Calculated properties

Within DFT (r2SCAN), Sr6ScGa(BO3)6 [R-3] is found to have a 3d orbital population per Sc atom (occupied states) of 1.1, a mean energy of the filled scandium 3d states measured from the valence band edge of -2.96 eV, a 4s orbital population per Ga atom (occupied states) of 0.5, a mean energy of the filled gallium 4s states measured from the valence band edge of -6.92 eV, a 4p orbital population per Ga atom (occupied states) of 0.8 and a mean energy of the filled gallium 4p states measured from the valence band edge of -4.79 eV. Within DFT (r2SCAN), VRh3 [Pmmn] is found to have a 3d orbital population per V atom (occupied states) of 3.8, a mean energy of the filled vanadium 3d states measured from the Fermi level of -2.14 eV, a 4d orbital population per Rh atom (occupied states) of 8.2 and a mean energy of the filled rhodium 4d states measured from the Fermi level of -3.21 eV. La2RuRh4B4 [Fmmm] was studied in DFT (r2SCAN), where its 5d orbital population per La atom (occupied states) equals 2.0, its mean energy of the filled lanthanum 5d states measured from the Fermi level equals -3.04 eV, its 4f orbital population per La atom (occupied states) equals 0.2, its mean energy of the filled lanthanum 4f states measured from the Fermi level equals -2.19 eV, its 4d orbital population per Ru atom (occupied states) equals 7.2 and its mean energy of the filled ruthenium 4d states measured from the Fermi level equals -2.61 eV. Within DFT (r2SCAN), Lu2WO6 [C2/c] is found to have a 5d orbital population per Lu atom (occupied states) of 1.1, a mean energy of the filled lutetium 5d states measured from the valence band edge of -3.46 eV, a 4f orbital population per Lu atom (occupied states) of 14, a mean energy of the filled lutetium 4f states measured from the valence band edge of -2.26 eV, a 5d orbital population per W atom (occupied states) of 3.1 and a mean energy of the filled tungsten 5d states measured from the valence band edge of -5.32 eV. Within r2SCAN+U, BaPuF5 [P4/mmm] is found to have a 5p orbital population per Ba atom (occupied states) of 5.9, a mean energy of the filled barium 5p states measured from the valence band edge of -12.17 eV, a 6d orbital population per Pu atom (occupied states) of 0.9, a mean energy of the filled plutonium 6d states measured from the valence band edge of -6.28 eV, a 5f orbital population per Pu atom (occupied states) of 5.2 and a mean energy of the filled plutonium 5f states measured from the valence band edge of -0.63 eV. Within r2SCAN+rVV10, C4H9NO4S [Pc] is found to have a 2p orbital population per N atom (occupied states) of 4.2, a mean energy of the filled nitrogen 2p states measured from the valence band edge of -7.47 eV, a 3p orbital population per S atom (occupied states) of 4.0 and a mean energy of the filled sulfur 3p states measured from the valence band edge of -2.24 eV. Rb2TlAs [P2_1/m] was studied in r2SCAN+rVV10, where its 4p orbital population per Rb atom (occupied states) equals 6.0, its mean energy of the filled rubidium 4p states measured from the valence band edge equals -12.17 eV, its 6s orbital population per Tl atom (occupied states) equals 1.7, its mean energy of the filled thallium 6s states measured from the valence band edge equals -5.79 eV, its 6p orbital population per Tl atom (occupied states) equals 1.8 and its 4s orbital population per As atom (occupied states) equals 1.7. Ca2AlTaO6 [P2_1/c] was studied in DFT (r2SCAN), where its 3p orbital population per Al atom (occupied states) equals 0.7, its mean energy of the filled aluminum 3p states measured from the valence band edge equals -3.76 eV, its 5d orbital population per Ta atom (occupied states) equals 2.4, its mean energy of the filled tantalum 5d states measured from the valence band edge equals -3.50 eV, its 2p orbital population per O atom (occupied states) equals 5.1 and its mean energy of the filled oxygen 2p states measured from the valence band edge equals -1.99 eV. Eu2YbCoC4 [C2/m] was studied in DFT (r2SCAN), where its 4f orbital population per Yb atom (occupied states) equals 13.6, its mean energy of the filled ytterbium 4f states measured from the Fermi level equals -0.62 eV, its 3d orbital population per Co atom (occupied states) equals 7.8, its mean energy of the filled cobalt 3d states measured from the Fermi level equals -1.98 eV, its 2p orbital population per C atom (occupied states) equals 3.1 and its mean energy of the filled carbon 2p states measured from the Fermi level equals -4.78 eV. C2H6OSe [P-1] was studied in r2SCAN+rVV10, where its 2p orbital population per C atom (occupied states) equals 3.4, its mean energy of the filled carbon 2p states measured from the valence band edge equals -4.94 eV, its 1s orbital population per H atom (occupied states) equals 0.6, its mean energy of the filled hydrogen 1s states measured from the valence band edge equals -5.25 eV, its 2p orbital population per O atom (occupied states) equals 4.9 and its mean energy of the filled oxygen 2p states measured from the valence band edge equals -1.83 eV. Within DFT (r2SCAN), HoCo4B [P6/mmm] is found to have a 5d orbital population per Ho atom (occupied states) of 2.3, a mean energy of the filled holmium 5d states measured from the Fermi level of -2.90 eV, a 3d orbital population per Co atom (occupied states) of 7.8, a mean energy of the filled cobalt 3d states measured from the Fermi level of -2.49 eV, a 2p orbital population per B atom (occupied states) of 2.7 and a mean energy of the filled boron 2p states measured from the Fermi level of -4.25 eV. Within DFT (r2SCAN), Y2TiIr3Si4 [P-4m2] is found to have a 3p orbital population per Si atom (occupied states) of 2.9 and a mean energy of the filled silicon 3p states measured from the Fermi level of -3.84 eV. C15H13N3O5 [P-1] was studied in r2SCAN+rVV10, where its 2p orbital population per C atom (occupied states) equals 2.7, its mean energy of the filled carbon 2p states measured from the valence band edge equals -5.05 eV, its 1s orbital population per H atom (occupied states) equals 0.6, its mean energy of the filled hydrogen 1s states measured from the valence band edge equals -6.05 eV, its 2p orbital population per O atom (occupied states) equals 4.5 and its mean energy of the filled oxygen 2p states measured from the valence band edge equals -4.29 eV. Within DFT (r2SCAN), CaSiF6·2H2O [P2_1/c] is found to have a 1s orbital population per H atom (occupied states) of 0.3, a mean energy of the filled hydrogen 1s states measured from the valence band edge of -5.58 eV, a 3p orbital population per Si atom (occupied states) of 0.6, a mean energy of the filled silicon 3p states measured from the valence band edge of -4.55 eV, a 2p orbital population per O atom (occupied states) of 5.0 and a mean energy of the filled oxygen 2p states measured from the valence band edge of -2.48 eV. Within DFT (r2SCAN), Ru3RhGa4 [Pmmm] is found to have a 4d orbital population per Ru atom (occupied states) of 7.5, a mean energy of the filled ruthenium 4d states measured from the Fermi level of -2.04 eV, a 4d orbital population per Rh atom (occupied states) of 8.4, a mean energy of the filled rhodium 4d states measured from the Fermi level of -2.60 eV, a 4s orbital population per Ga atom (occupied states) of 0.9 and a mean energy of the filled gallium 4s states measured from the Fermi level of -7.55 eV. MgIn19 [P4/mmm] was studied in DFT (r2SCAN), where its 5s orbital population per In atom (occupied states) equals 1.3, its mean energy of the filled indium 5s states measured from the Fermi level equals -4.54 eV, its 5p orbital population per In atom (occupied states) equals 1.8 and its mean energy of the filled indium 5p states measured from the Fermi level equals -3.61 eV. Within DFT (r2SCAN), RbBiHgF6 [P312] is found to have a 4p orbital population per Rb atom (occupied states) of 6.0, a mean energy of the filled rubidium 4p states measured from the valence band edge of -7.82 eV, a 6s orbital population per Bi atom (occupied states) of 1.9, a mean energy of the filled bismuth 6s states measured from the valence band edge of -7.06 eV, a 6p orbital population per Bi atom (occupied states) of 0.9 and a mean energy of the filled bismuth 6p states measured from the valence band edge of -3.74 eV. C10H9ClN2O4 [Pc] was studied in r2SCAN+rVV10, where its 2p orbital population per C atom (occupied states) equals 2.8, its mean energy of the filled carbon 2p states measured from the valence band edge equals -4.85 eV, its 1s orbital population per H atom (occupied states) equals 0.7, its mean energy of the filled hydrogen 1s states measured from the valence band edge equals -5.93 eV, its 2p orbital population per O atom (occupied states) equals 4.7 and its mean energy of the filled oxygen 2p states measured from the valence band edge equals -3.08 eV. Within DFT (r2SCAN), CsCl-type YbPd is found to have a 5d orbital population per Yb atom (occupied states) of 1.7, a mean energy of the filled ytterbium 5d states measured from the Fermi level of -2.56 eV, a 4f orbital population per Yb atom (occupied states) of 13.6, a mean energy of the filled ytterbium 4f states measured from the Fermi level of -0.65 eV, a 4d orbital population per Pd atom (occupied states) of 9.3 and a mean energy of the filled palladium 4d states measured from the Fermi level of -3.13 eV. Within DFT (r2SCAN), Ni2ZnP2 [C2/m] is found to have a 3d orbital population per Ni atom (occupied states) of 8.9, a mean energy of the filled nickel 3d states measured from the Fermi level of -2.81 eV, a 3d orbital population per Zn atom (occupied states) of 10, a mean energy of the filled zinc 3d states measured from the Fermi level of -7.87 eV, a 3p orbital population per P atom (occupied states) of 3.8 and a mean energy of the filled phosphorus 3p states measured from the Fermi level of -5.46 eV. Sr2Au2Ga [C2/c] was studied in DFT (r2SCAN), where its 5d orbital population per Au atom (occupied states) equals 9.8, its mean energy of the filled gold 5d states measured from the Fermi level equals -4.81 eV, its 4s orbital population per Ga atom (occupied states) equals 1.6, its mean energy of the filled gallium 4s states measured from the Fermi level equals -6.01 eV, its 4p orbital population per Ga atom (occupied states) equals 3.0 and its mean energy of the filled gallium 4p states measured from the Fermi level equals -2.17 eV. BiN2F3 [P21/m] was studied in r2SCAN+rVV10, where its 2p orbital population per F atom (occupied states) equals 5.6 and its mean energy of the filled fluorine 2p states measured from the valence band edge equals -2.21 eV. Tl3MnAl2Te6 [C2/m] was studied in r2SCAN+rVV10, where its 6s orbital population per Tl atom (occupied states) equals 1.9, its mean energy of the filled thallium 6s states measured from the Fermi level equals -5.23 eV, its 6p orbital population per Tl atom (occupied states) equals 1.2, its 3d orbital population per Mn atom (occupied states) equals 5.4, its mean energy of the filled manganese 3d states measured from the Fermi level equals -3.41 eV and its 3p orbital population per Al atom (occupied states) equals 1.9. Within DFT (r2SCAN), Cs3YAc2O6 [C2/m] is found to have a 5p orbital population per Cs atom (occupied states) of 5.9, a mean energy of the filled cesium 5p states measured from the valence band edge of -8.09 eV, a 4d orbital population per Y atom (occupied states) of 1.2, a mean energy of the filled yttrium 4d states measured from the valence band edge of -1.42 eV, a 6d orbital population per Ac atom (occupied states) of 1.2 and a mean energy of the filled actinium 6d states measured from the valence band edge of -1.54 eV. Within r2SCAN+U, Tl2ZnNp3O12 [P-1] is found to have a 6d orbital population per Np atom (occupied states) of 1.7, a mean energy of the filled neptunium 6d states measured from the valence band edge of -3.61 eV, a 5f orbital population per Np atom (occupied states) of 3.5, a mean energy of the filled neptunium 5f states measured from the valence band edge of -1.99 eV, a 2p orbital population per O atom (occupied states) of 4.5 and a mean energy of the filled oxygen 2p states measured from the valence band edge of -2.48 eV. Within DFT (r2SCAN), Sc2V3Ge4 [P2_1/c] is found to have a 4p orbital population per Ge atom (occupied states) of 3.1 and a mean energy of the filled germanium 4p states measured from the Fermi level of -3.26 eV. NaRhGeO4 [Imma] was studied in DFT (r2SCAN), where its 2p orbital population per O atom (occupied states) equals 5.0 and its mean energy of the filled oxygen 2p states measured from the valence band edge equals -3.98 eV. Within DFT (r2SCAN), Y6CrO12 [R-3] is found to have a 4d orbital population per Y atom (occupied states) of 1.2, a mean energy of the filled yttrium 4d states measured from the valence band edge of -2.24 eV, a 3d orbital population per Cr atom (occupied states) of 3.9, a mean energy of the filled chromium 3d states measured from the valence band edge of -4.03 eV, a 2p orbital population per O atom (occupied states) of 4.9 and a mean energy of the filled oxygen 2p states measured from the valence band edge of -1.77 eV. Within DFT (r2SCAN), Cu5ScS4 [Immm] is found to have a 3d orbital population per Cu atom (occupied states) of 9.8, a mean energy of the filled copper 3d states measured from the valence band edge of -2.70 eV, a 3d orbital population per Sc atom (occupied states) of 1.8, a 3p orbital population per S atom (occupied states) of 5.0 and a mean energy of the filled sulfur 3p states measured from the valence band edge of -4.99 eV. BiGeTe3 [P2_1/m] was studied in r2SCAN+rVV10, where its 6s orbital population per Bi atom (occupied states) equals 2.0, its mean energy of the filled bismuth 6s states measured from the Fermi level equals -10.75 eV, its 6p orbital population per Bi atom (occupied states) equals 2.7, its 4s orbital population per Ge atom (occupied states) equals 1.7, its mean energy of the filled germanium 4s states measured from the Fermi level equals -7.79 eV and its 4p orbital population per Ge atom (occupied states) equals 2.3. Within DFT (r2SCAN), Ni3TeSe [P2_1/m] is found to have a 3d orbital population per Ni atom (occupied states) of 8.9, a mean energy of the filled nickel 3d states measured from the Fermi level of -2.10 eV, a 5s orbital population per Te atom (occupied states) of 1.8, a mean energy of the filled tellurium 5s states measured from the Fermi level of -12.49 eV, a 5p orbital population per Te atom (occupied states) of 4.3 and a mean energy of the filled tellurium 5p states measured from the Fermi level of -4.53 eV. Within r2SCAN+U, Ni5O4(AsO4)2 [C2] is found to have a 2p orbital population per O atom (occupied states) of 5.0 and a mean energy of the filled oxygen 2p states measured from the valence band edge of -3.78 eV.